## bare TiN(100) surface, reaction C2H2N3* + H2 → triazole + H* at a full inhibitor layer of 1,2,4-triazole (bound by triazole → C2H2N3* + ½ H2; 5.6 per nm²), surface cell area 1.78 nm², p = 10 Pa
transition-state theory on r2SCAN+rVV10 results
remark: this method missed its lab check on layers' densities and losses; a higher saddle may lie on the way; the loss may only thin the layer; the top comes before the co-reactant splits
log10 of the net rate per site in s⁻¹, ignoring competing reactions (150 °C): -16.3
log10 of the net rate per site in s⁻¹, ignoring competing reactions (250 °C): -11.7
log10 of the net rate per site in s⁻¹, ignoring competing reactions (350 °C): -8.5
log10 of the net rate per site in s⁻¹, ignoring competing reactions (450 °C): -6.3

## a-HfO₂ (6.7 OH/nm²), reaction O-H* + Ge2H6 → O-GeH3* + GeH4, surface cell area 1.19 nm², p = 10 Pa
transition-state theory on rev-vdW-DF2//r2SCAN+rVV10 results
remark: this method missed its lab check on sticking probabilities; a higher saddle may lie on the way; an approximate top, which may be no true saddle; one patch of a glass that a learned potential made
log10 of the net rate per site in s⁻¹, ignoring competing reactions (150 °C): -6.8
log10 of the net rate per site in s⁻¹, ignoring competing reactions (250 °C): -5.6
log10 of the net rate per site in s⁻¹, ignoring competing reactions (350 °C): -4.8
log10 of the net rate per site in s⁻¹, ignoring competing reactions (450 °C): -4.2

## clean W(110), reaction HfCl4 → HfCl3* + Cl* at a full inhibitor layer of (dimethylamino)dimethyl(3,3,3-trifluoropropyl)silane (bound by SiMe2(C2H4CF3)(NMe2) → SiC6H13NF3* + CH3*; 1.3 per nm²), surface cell area 1.48 nm², p = 10 Pa
transition-state theory on rev-vdW-DF2//r2SCAN+rVV10 results
remark: not checked against measurements; the inhibitors move aside, over an unknown barrier; the product can fall back, so it assumes a further step that takes 1 s; with estimated vibrations
log10 of the net rate per site in s⁻¹, ignoring competing reactions (150 °C): 0.2
log10 of the net rate per site in s⁻¹, ignoring competing reactions (250 °C): 0.1
log10 of the net rate per site in s⁻¹, ignoring competing reactions (350 °C): -1.7

## bare Ru(0001), reaction TiBr4 → TiBr3* + Br* at a full inhibitor layer of (dimethylamino)trimethylsilane (bound by SiMe3(NMe2) → SiC5H14N* + ½ H2; 1.9 per nm²), 1.57 nm² cell, gas at 10 Pa
transition-state theory on r2SCAN+rVV10 results
remark: not checked against measurements; from a constrained structure, not a true saddle; the adsorbed precursor is ionized, so this holds only at about one per cell; the inhibitors move aside, over an unknown barrier; the product can fall back, so it assumes a further step that takes 1 s; the top may be a constrained point on the way into the layer; with estimated vibrations
log10 of the net rate per site in s⁻¹, ignoring competing reactions (250 °C): 4.1
log10 of the net rate per site in s⁻¹, ignoring competing reactions (400 °C): 4.0
log10 of the net rate per site in s⁻¹, ignoring competing reactions (550 °C): 3.2

## clean Cu(111), reaction Ru(tmm)(CO)3 → Ru(tmm)(CO)2* + CO* (Ru(tmm)(CO)3 = tricarbonyl(trimethylenemethane)ruthenium) at a full inhibitor layer of benzenethiol (bound by PhSH → C6H5S* + ½ H2; 5.4 per nm²), surface cell area 1.48 nm², p = 10 Pa
transition-state theory on r2SCAN+rVV10 results
remark: not checked against measurements; a surface atom is drawn up, over an unknown barrier; from a constrained structure, not a true saddle; the final products' energy is unknown; with estimated vibrations
log10 of the net rate per site in s⁻¹, ignoring competing reactions (150 °C): -35.1
log10 of the net rate per site in s⁻¹, ignoring competing reactions (250 °C): -28.6
log10 of the net rate per site in s⁻¹, ignoring competing reactions (350 °C): -24.1

## Cl-terminated α-cristobalite SiO₂(101) (4.9 Cl/nm²), reaction MoOCl4 → MoOCl4(Cl)* (in which the surface's Si-Cl bond parts, with what it took from the surface in brackets), surface cell area 1.63 nm², p = 10 Pa
transition-state theory on r2SCAN+rVV10 results
remark: this method missed its lab check on sticking probabilities; the product can fall back, so it assumes a further step that takes 1 s
log10 of the net rate per site in s⁻¹, ignoring competing reactions (150 °C): -13.4
log10 of the net rate per site in s⁻¹, ignoring competing reactions (250 °C): -12.7
log10 of the net rate per site in s⁻¹, ignoring competing reactions (350 °C): -12.8
log10 of the net rate per site in s⁻¹, ignoring competing reactions (450 °C): -12.9